When an O atom (bonded to 2 Ga and 1 Zn at 1.84 to 2.07 Å) in amorphous phase of In-Ga-Zn-O with 2:3:1 cation stoichiometry (quenched sample no. 7, free of defects) is calculated with r2SCAN with semicore states (remark: such values missed their lab check; a learned potential made the glass), the ¹⁷O C_Q is 5.89 MHz.
We ran DFT-r2SCAN on an O atom (bonded to 1 In, 2 Ga and 1 Zn; 3.16 Å from the defect) at interstitial H (charge -1; as H on metal; nearest metals In at 1.8 Å, In at 2.2 Å, Zn at 2.8 Å, In at 3.2 Å and Ga at 3.4 Å) in amorphous phase of In-Ga-Zn-O with 3:2:1 cation stoichiometry (remark: such values missed their lab check; a learned potential made the glass; usually not the lowest form at this charge) and found that its ¹⁷O C_Q is -3.58 MHz and its EFG tensor asymmetry is 0.74.
When an O atom (bonded to 1 Ga and 2 Zn; 2.97 Å from the defect) at interstitial H (charge -1; as H on metal; nearest metals Zn at 1.7 Å, Ga at 1.9 Å, Zn at 2.1 Å, Ga at 2.4 Å and Zn at 2.9 Å) in amorphous In-Ga-Zn oxide (In:Ga:Zn = 1:3:6) is calculated with LAK on r2SCAN geometries (remark: such values missed their lab check; a learned potential made the glass; usually not the lowest form at this charge), the ¹⁷O C_Q is 3.98 MHz.
We ran HSE06 on r2SCAN geometries on an O atom (bonded to 3 In and 1 Zn; 3.20 Å from the defect) at an O vacancy holding one H (charge +1; as H on metal; the missing O was bonded to 4 Zn; nearest metals Zn at 1.9 Å, Zn at 1.9 Å, Zn at 1.9 Å, Zn at 2.2 Å and Ga at 3.4 Å) in amorphous phase of In-Ga-Zn-O with 5:1:6 cation stoichiometry (remark: such values missed their lab check; a learned potential made the glass; the sign means little, as η is near 1) and found that its ¹⁷O C_Q is -1.96 MHz.
We ran HSE06 on r2SCAN geometries on an O atom (bonded to 2 Ga and 2 Zn; to 1 Ga and 2 Zn without the defect; 2.93 Å from the defect) at an O vacancy (charge 0; the missing O was bonded to 3 Ga; nearest metals Ga at 1.6 Å, Ga at 1.7 Å, Ga at 2.4 Å, Zn at 3.0 Å and Zn at 3.4 Å) in amorphous Ga-Zn oxide (Ga:Zn = 1:1) (remark: such values missed their lab check; a learned potential made the glass) and found that its ¹⁷O C_Q is -2.05 MHz.
We ran HSE06 on r2SCAN geometries on an O atom (bonded to 3 Ga; 3.33 Å from the defect) (the lower in coupling of 2 such) at an O vacancy holding one H (charge +1; as H on metal; the missing O was bonded to 3 Ga; nearest metals Ga at 1.8 Å, Ga at 2.1 Å, Ga at 2.4 Å, Ga at 3.2 Å and Ga at 3.5 Å) in amorphous Ga2O3 (remark: such values missed their lab check; a learned potential made the glass) and found that its ¹⁷O C_Q is 4.68 MHz.
We ran DFT-r2SCAN on an O atom (bonded to 1 In and 2 Ga; 3.72 Å from the defect) at an O vacancy holding one H (charge +1; as H on metal; the missing O was bonded to 4 In; nearest metals In at 2.0 Å, In at 2.2 Å, In at 2.4 Å, In at 2.6 Å and In at 3.3 Å) in amorphous indium-gallium oxide (3:1 In:Ga) (remark: such values missed their lab check; a learned potential made the glass) and found that its ¹⁷O C_Q is 2.59 MHz and its EFG tensor asymmetry is 0.41.
We ran LAK on r2SCAN geometries on an O atom (bonded to 3 Ga; 2.55 Å from the defect) at interstitial H (charge -1; as H on metal; nearest metals Ga at 1.6 Å, Ga at 1.7 Å, Ga at 2.7 Å, Ga at 3.1 Å and Ga at 3.1 Å) in amorphous indium-gallium oxide (1:5 In:Ga) (remark: such values missed their lab check; a learned potential made the glass; usually not the lowest form at this charge) and found that its ¹⁷O C_Q is 5.43 MHz.
We ran DFT-r2SCAN on an O atom (bonded to 3 In and 1 Zn; 3.80 Å from the defect) at an O vacancy (charge +2; the missing O was bonded to 1 In and 4 Zn; nearest metals Zn at 2.0 Å, Zn at 2.1 Å, Zn at 2.3 Å, In at 2.4 Å and Zn at 3.0 Å) in amorphous In-Zn oxide (In:Zn = 1:3) (remark: such values missed their lab check; a learned potential made the glass; includes a lasting rearrangement of the glass) and found that its ¹⁷O C_Q is -1.27 MHz and its EFG tensor asymmetry is 0.88.
When an O atom (bonded to 1 In and 2 Ga; 3.38 Å from the defect) at an O vacancy (charge +2; the missing O was bonded to 3 Ga; nearest metals Ga at 1.7 Å, Ga at 2.3 Å, Ga at 2.3 Å, Ga at 3.4 Å and Ga at 3.6 Å) in amorphous In-Ga-Zn oxide (In:Ga:Zn = 1:4:1) is calculated with LAK on r2SCAN geometries (remark: such values missed their lab check; a learned potential made the glass; the sign means little, as η is near 1), the ¹⁷O C_Q is -2.83 MHz.
When an O atom (bonded to 3 In and 1 Zn; 3.51 Å from the defect) at interstitial H (charge -1; as H on metal; nearest metals In at 1.9 Å, In at 2.0 Å, Zn at 2.7 Å, In at 2.9 Å and In at 3.5 Å) in amorphous indium-zinc oxide (5:1 In:Zn) is calculated with DFT-r2SCAN (remark: such values missed their lab check; a learned potential made the glass; usually not the lowest form at this charge; includes a lasting rearrangement of the glass), the ¹⁷O C_Q is -2.59 MHz and the EFG tensor asymmetry is 0.70.
We ran LAK on r2SCAN geometries on an O atom (bonded to 2 Ga and 1 Zn; 3.58 Å from the defect) at interstitial H (charge -1; as a hydroxyl; nearest metals Ga at 2.3 Å, Ga at 2.5 Å, Ga at 2.6 Å, Zn at 2.7 Å and Ga at 2.9 Å) in amorphous gallium-zinc oxide (5:1 Ga:Zn) (remark: such values missed their lab check; a learned potential made the glass; metals trap two of the electrons; the sign means little, as η is near 1) and found that its ¹⁷O C_Q is 4.04 MHz.
When an O atom (bonded to 2 In and 2 Zn; 2.97 Å from the defect) at an O vacancy holding two H (charge +2; as one H on metal and a hydroxyl; the missing O was bonded to 4 Zn; nearest metals Zn at 1.9 Å, Zn at 2.0 Å, Zn at 2.2 Å, Zn at 2.4 Å and Zn at 2.7 Å) in amorphous indium-zinc oxide (1:5 In:Zn) is calculated with HSE06 on r2SCAN geometries (remark: such values missed their lab check; a learned potential made the glass), the ¹⁷O C_Q is 2.79 MHz.
We ran HSE06 on r2SCAN geometries on an O atom (bonded to 2 In and 1 Ga; 2.87 Å from the defect) at an O vacancy with one H 2.6 Å away (charge -1; as H on metal; the missing O was bonded to 2 In and 1 Ga; the metals nearest to the vacant site are Ga at 1.6 Å, In at 1.9 Å, In at 2.0 Å, Ga at 3.6 Å and In at 3.7 Å) in amorphous indium-gallium oxide (1:1 In:Ga) (remark: such values missed their lab check; a learned potential made the glass; metals trap two of the electrons, and in HSE06 such forms are almost never as stable as charge +1) and found that its ¹⁷O C_Q is 4.88 MHz.
When an O atom (bonded to 2 Ga and 1 Zn; 2.53 Å from the defect) at interstitial H (charge +1; as a hydroxyl; nearest metals Zn at 2.3 Å, Ga at 2.4 Å, Zn at 2.8 Å, Ga at 3.0 Å and Ga at 3.1 Å) in amorphous Ga-Zn oxide (Ga:Zn = 2:1) is calculated with LAK on r2SCAN geometries (remark: such values missed their lab check; a learned potential made the glass), the ¹⁷O C_Q is 5.85 MHz.
When an O atom (bonded to 2 In and 1 Ga; 3.72 Å from the defect) at an O vacancy (charge 0; the missing O was bonded to 4 In; nearest metals In at 1.8 Å, In at 2.0 Å, In at 2.4 Å, In at 2.7 Å and In at 3.6 Å) in amorphous phase of In-Ga-Zn-O with 4:1:1 cation stoichiometry is calculated with LAK on r2SCAN geometries (remark: such values missed their lab check; a learned potential made the glass; it may ionize in a larger cell), the ¹⁷O C_Q is 5.21 MHz.
We ran DFT-r2SCAN on an O atom (bonded to 2 In and 1 Ga; 3.55 Å from the defect) at an O vacancy holding two H (charge 0; as two H on metals; the missing O was bonded to 2 Ga and 1 Zn; nearest metals Zn at 1.7 Å, Ga at 1.9 Å, Ga at 2.1 Å, Ga at 3.1 Å and Zn at 3.3 Å) in amorphous phase of In-Ga-Zn-O with 1:2:1 cation stoichiometry (remark: such values missed their lab check; a learned potential made the glass) and found that its ¹⁷O C_Q is 4.62 MHz and its EFG tensor asymmetry is 0.58.
We ran r2SCAN with semicore states on an O atom (bonded to 3 In and 1 Zn at 2.07 to 2.15 Å) in amorphous In-Zn oxide (In:Zn = 2:1) (defect-free, quenched sample 4) (remark: such values missed their lab check; a learned potential made the glass; the sign means little, as η is near 1) and found that its ¹⁷O C_Q is -0.53 MHz.
When an O atom (bonded to 1 Ga and 3 Zn; 2.77 Å from the defect) at an O vacancy holding one H (charge -1; as H on metal; the missing O was bonded to 1 In, 1 Ga and 1 Zn; nearest metals Ga at 1.8 Å, Zn at 1.9 Å, Zn at 2.5 Å, In at 2.7 Å and Ga at 3.6 Å) in amorphous phase of In-Ga-Zn-O with 2:1:2 cation stoichiometry is calculated with DFT-r2SCAN (remark: such values missed their lab check; a learned potential made the glass; it may ionize in a larger cell; metals trap two of the electrons, and in HSE06 such forms are almost never as stable as charge +1), the ¹⁷O C_Q is -3.65 MHz and the EFG tensor asymmetry is 0.81.
When an O atom (bonded to 3 In and 1 Ga; 2.95 Å from the defect) at an O vacancy holding one H (charge +1; as H on metal; the missing O was bonded to 1 In and 2 Ga; nearest metals Ga at 1.9 Å, Ga at 2.5 Å, In at 2.6 Å, In at 2.9 Å and Ga at 3.6 Å) in amorphous indium-gallium oxide (2:1 In:Ga) is calculated with HSE06 on r2SCAN geometries (remark: such values missed their lab check; a learned potential made the glass), the ¹⁷O C_Q is 3.94 MHz.
We ran r2SCAN with semicore states on an O atom (bonded to 2 Ga and 1 Zn at 1.83 to 1.93 Å) (the lower in coupling of 2 such) in amorphous Ga-Zn oxide (Ga:Zn = 1:2) (defect-free, quenched sample 3) (remark: such values missed their lab check; a learned potential made the glass) and found that its ¹⁷O C_Q is 4.71 MHz.
When an O atom (bonded to 1 In, 1 Ga and 2 Zn at 1.83 to 2.26 Å) in amorphous phase of In-Ga-Zn-O with 2:1:1 cation stoichiometry (quenched sample no. 8, free of defects) is calculated with LAK on r2SCAN geometries (remark: such values missed their lab check; a learned potential made the glass), the ¹⁷O C_Q is 3.19 MHz.
We ran DFT-r2SCAN on an O atom (bonded to 1 In and 2 Ga; 3.89 Å from the defect) at an O vacancy holding one H (charge -1; as H on metal; the missing O was bonded to 3 Ga; nearest metals Ga at 1.9 Å, Ga at 2.1 Å, Ga at 2.4 Å, Ga at 2.7 Å and Ga at 3.4 Å) in amorphous indium-gallium oxide (1:2 In:Ga) (remark: such values missed their lab check; a learned potential made the glass; it may ionize in a larger cell; metals trap two of the electrons, and in HSE06 such forms are almost never as stable as charge +1) and found that its ¹⁷O C_Q is 5.15 MHz and its EFG tensor asymmetry is 0.11.
When an O atom (bonded to 2 In and 1 Ga; 2.79 Å from the defect) at interstitial H (charge -1; as a hydroxyl; nearest metals Ga at 2.3 Å, In at 2.6 Å, In at 2.8 Å, In at 2.8 Å and Ga at 3.0 Å) in amorphous phase of In-Ga-Zn-O with 3:1:2 cation stoichiometry is calculated with DFT-r2SCAN (remark: such values missed their lab check; a learned potential made the glass; it may ionize in a larger cell; metals trap two of the electrons, and in HSE06 such forms are almost never as stable as charge +1), the ¹⁷O C_Q is 4.30 MHz and the EFG tensor asymmetry is 0.04.
We ran LAK on r2SCAN geometries on an O atom (bonded to 4 In; 1.64 Å from the defect) at an O vacancy (charge +2; the missing O was bonded to 4 In; nearest metals In at 2.0 Å, In at 2.2 Å, In at 2.3 Å, In at 2.3 Å and Ga at 3.4 Å) in amorphous phase of In-Ga-Zn-O with 10:1:1 cation stoichiometry (remark: such values missed their lab check; a learned potential made the glass) and found that its ¹⁷O C_Q is -2.41 MHz.
When an O atom (bonded to 4 Zn at 1.90 to 2.12 Å) in amorphous indium-zinc oxide (1:2 In:Zn) (quenched sample no. 4, free of defects) is calculated with r2SCAN with semicore states (remark: such values missed their lab check; a learned potential made the glass), the ¹⁷O C_Q is -3.01 MHz.
We ran HSE06 on r2SCAN geometries on an O atom (bonded to 1 In, 1 Ga and 1 Zn; 2.97 Å from the defect) at an O vacancy holding one H (charge -1; as H on metal; the missing O was bonded to 1 In, 1 Ga and 2 Zn; nearest metals Ga at 1.7 Å, Zn at 1.9 Å, In at 2.1 Å, Zn at 2.2 Å and Zn at 3.4 Å) in amorphous InGaZnO4 (cooled at 270 K/ps) (remark: such values missed their lab check; a learned potential made the glass; metals trap two of the electrons, and in HSE06 such forms are almost never as stable as charge +1) and found that its ¹⁷O C_Q is 4.09 MHz.
When an O atom (bonded to 1 In, 1 Ga and 1 Zn at 1.85 to 2.10 Å) (the higher in coupling of 2 such) in amorphous phase of In-Ga-Zn-O with 1:1:2 cation stoichiometry (quenched sample no. 7, free of defects) is calculated with LAK on r2SCAN geometries (remark: such values missed their lab check; a learned potential made the glass), the ¹⁷O C_Q is 4.93 MHz.
When an O atom (bonded to 2 In, 1 Ga and 1 Zn; 3.94 Å from the defect) at an O vacancy holding one H (charge -1; as H on metal; the missing O was bonded to 1 Ga and 2 Zn; nearest metals Zn at 1.4 Å, Ga at 1.8 Å, Zn at 2.0 Å, Zn at 3.4 Å and In at 3.6 Å) in amorphous In-Ga-Zn oxide (In:Ga:Zn = 1:1:4) is calculated with HSE06 on r2SCAN geometries (remark: such values missed their lab check; a learned potential made the glass; it may ionize in a larger cell; metals trap two of the electrons, and in HSE06 such forms are almost never as stable as charge +1), the ¹⁷O C_Q is 3.78 MHz.
When an O atom (bonded to 3 Zn; to 1 Ga and 3 Zn without the defect; 2.64 Å from the defect) at interstitial H (charge -1; as a hydroxyl; nearest metals Zn at 2.4 Å, Ga at 2.4 Å, In at 2.6 Å, In at 2.8 Å and Zn at 3.0 Å) in amorphous In-Ga-Zn oxide (In:Ga:Zn = 2:1:3) is calculated with HSE06 on r2SCAN geometries (remark: such values missed their lab check; a learned potential made the glass; metals trap two of the electrons, and in HSE06 such forms are almost never as stable as charge +1), the ¹⁷O C_Q is 5.98 MHz.
When an O atom (bonded to 1 In, 1 Ga and 1 Zn; to 2 In, 1 Ga and 1 Zn without the defect; 2.59 Å from the defect) at an O vacancy (charge +2; the missing O was bonded to 4 In; nearest metals In at 2.3 Å, In at 2.5 Å, In at 2.6 Å, Zn at 3.2 Å and In at 3.4 Å) in amorphous In-Ga-Zn oxide (In:Ga:Zn = 4:2:3) is calculated with HSE06 on r2SCAN geometries (remark: such values missed their lab check; a learned potential made the glass; the sign means little, as η is near 1), the ¹⁷O C_Q is 4.36 MHz.
When an O atom (bonded to 3 In and 2 Zn; 3.32 Å from the defect) at an O vacancy holding one H (charge -1; as H on metal; the missing O was bonded to 3 In; nearest metals In at 2.1 Å, In at 2.2 Å, In at 2.3 Å, Zn at 3.1 Å and Zn at 3.2 Å) in amorphous indium-zinc oxide (1:1 In:Zn) is calculated with LAK on r2SCAN geometries (remark: such values missed their lab check; a learned potential made the glass; it may ionize in a larger cell; metals trap two of the electrons, and in HSE06 such forms are almost never as stable as charge +1), the ¹⁷O C_Q is 1.02 MHz.